Crystal, Case, Theory, Remark, Initial-state O 1s binding-energy shift (relative to its element's mean in the defect-free film) [eV], Initial-state O 1s binding-energy shift (relative to the same atom without the defect) [eV]
low-density a-InGaZnO4 (ρ = 4.75 g/cm³), "O atom (bonded to 1 In, 1 Ga and 1 Zn; to 2 In and 1 Ga without the defect; 3.34 Å from the defect) at an O vacancy (charge 0; the missing O was bonded to 3 In and 1 Ga; nearest metals In at 1.6 Å, In at 2.2 Å, In at 2.5 Å, Ga at 2.6 Å and Zn at 3.4 Å)", DFT (r2SCAN), not checked against measurements; a learned potential made the glass; with the core hole its sign may differ, -0.16, -0.31
amorphous In-Ga-Zn oxide (In:Ga:Zn = 2:1:1), "O atom (bonded to 4 In; 3.12 Å from the defect) at interstitial H (charge +1; as a hydroxyl; nearest metals Zn at 2.5 Å, Ga at 2.5 Å, In at 2.6 Å, Ga at 2.7 Å and In at 2.8 Å)", DFT (r2SCAN), "not checked against measurements; a learned potential made the glass; without the cell's charged background, about 0.2 eV higher per unit of positive charge; with the core hole its sign may differ", -0.33, 0.07
amorphous 3:1:1 indium-gallium-zinc oxide, "O atom (bonded to 3 In and 1 Zn; 3.59 Å from the defect) at interstitial H (charge -1; as a hydroxyl; nearest metals In at 2.5 Å, Zn at 2.7 Å, In at 2.7 Å, In at 2.8 Å and Zn at 3.1 Å)", DFT (r2SCAN), "not checked against measurements; a learned potential made the glass; it may ionize in a larger cell; metals trap two of the electrons, and in HSE06 such forms are almost never as stable as charge +1; without the cell's charged background, about 0.2 eV higher per unit of positive charge; with the core hole its sign may differ", -0.12, -0.02
amorphous-phase Ga2O3, "O atom (bonded to 3 Ga; 3.56 Å from the defect) at interstitial H (charge +1; as a hydroxyl; nearest metals Ga at 2.4 Å, Ga at 2.5 Å, Ga at 2.6 Å, Ga at 2.6 Å and Ga at 2.7 Å)", DFT (r2SCAN), "not checked against measurements; a learned potential made the glass; without the cell's charged background, about 0.2 eV higher per unit of positive charge; with the core hole its sign may differ", -0.58, 0.13
amorphous InZnO_x (In/Zn = 1/3), "O atom (bonded to 1 In and 3 Zn; 3.89 Å from the defect) at interstitial H (charge +1; as a hydroxyl; nearest metals Zn at 2.5 Å, In at 2.6 Å, Zn at 2.6 Å, Zn at 2.6 Å and Zn at 2.6 Å)", DFT (r2SCAN), "not checked against measurements; a learned potential made the glass; without the cell's charged background, about 0.2 eV higher per unit of positive charge; with the core hole its sign may differ", 0.01, -0.01
amorphous InGaO_x (In/Ga = 1/1), "O atom (bonded to 2 In and 1 Ga; 3.21 Å from the defect) at an O vacancy (charge +2; the missing O was bonded to 2 In and 1 Ga; nearest metals Ga at 2.5 Å, In at 2.5 Å, In at 2.6 Å, Ga at 2.7 Å and In at 3.4 Å)", DFT (r2SCAN), "not checked against measurements; a learned potential made the glass; without the cell's charged background, about 0.2 eV higher per unit of positive charge; with the core hole its sign may differ", 0.00, 0.08
amorphous 2:2:1 indium-gallium-zinc oxide, "O atom (bonded to 2 Ga and 1 Zn; 2.65 Å from the defect) at interstitial H (charge -1; as H on metal; nearest metals Zn at 1.7 Å, Ga at 1.7 Å, Ga at 3.1 Å, Ga at 3.4 Å and Zn at 3.5 Å)", DFT (r2SCAN), "not checked against measurements; a learned potential made the glass; usually not the lowest form at this charge; without the cell's charged background, about 0.2 eV higher per unit of positive charge; with the core hole its sign may differ", 0.10, -0.12
amorphous-phase In2O3, "O atom (bonded to 4 In; 3.48 Å from the defect) at an O vacancy holding one H (charge +1; as H on metal; the missing O was bonded to 4 In; nearest metals In at 1.8 Å, In at 2.6 Å, In at 2.6 Å, In at 3.6 Å and In at 3.6 Å)", DFT (r2SCAN), "not checked against measurements; a learned potential made the glass; includes a lasting rearrangement of the glass; without the cell's charged background, about 0.2 eV higher per unit of positive charge; with the core hole its sign may differ", 0.07, 0.06